With ωB97X-D3(BJ), we obtain for Al(CH3CH(CH3)O)(CH3)2(g) + CH3CH2OH(g) → Al(CH3CH2O)(CH3)2(g) + CH3CH(CH3)OH(g) an Al–O bond distance (reacting bond, first reactant) of 1.70 Å, a MBO of the reacting Al–O bond in reactant 1 of 1.14, a first reactant's Hirshfeld charge on aluminum of 0.61 e, a bond distance d(H–O) (reactant 2, reacting bond) of 0.96 Å and a Mayer bond index for the H-O bond that reacts in the second reactant of 0.98.
With ωB97X-D3(BJ), we obtain for an intermediate of the gas-phase ligand exchange Ir(acac)(cod) + Al(CH3)3 → Ir(CH3)(cod) + Al(acac)(CH3)2 (singlet, with both the old and the new bonds; acac: acetylacetonate, cod: 1,5-cyclooctadiene) a d(Al–O) for the bond formed by the reaction of 1.85 Å and a MBO of the Al–O bond that forms in the reaction of 0.70.
With B3LYP-D4/C-PCM, we obtain for the 3rd TS for Al-O cleavage with HF2⁻(aq) as the etching species and the AlCl2(H2O)-OAl(OH)2(H2O) cluster standing in for Al2O3 (3 further explicit waters, etchant at 1 mol/L, a path on which the metal first binds the new group; at this point: Al-O breaks) a distance between the central Al and the leaving O of 2.868 Å and a magnitude of the imaginary wavenumber of 70 cm⁻¹.
Calculations on the transition state in the aqueous cleavage of Al-O in the AlCl2(H2O)-OAl(OH)2(H2O) model cluster of Al2O3 by the OH⁻ ion (3 further explicit waters, etchant at 1 mol/L, hydrolysis; at this point: Al-O breaks) with B3LYP-D4/C-PCM yield a distance between the central Al and the leaving O of 2.649 Å and a magnitude of the imaginary wavenumber of 102 cm⁻¹.
With ωB97X-D3(BJ), we obtain for the initial complex of Si(CH3)(OCH3)3 with Al(CH3)3 on the gas-phase ligand-exchange pathway to Si(CH3)2(OCH3)2 + Al(CH3O)(CH3)2 (calculated as a singlet) a d(Al–O) for the bond formed by the reaction of 2.01 Å and a MBO of the Al–O bond that forms in the reaction of 0.39.